Computed values

N12 run on tetragonal Cu2ScAlSe4 (space group I-42m) finished: average electron effective mass = 1.05 m0
r²SCAN+D3(BJ) run on monoclinic SrCaP4O8 (space group Cm) finished: average electron effective mass = 0.90 m0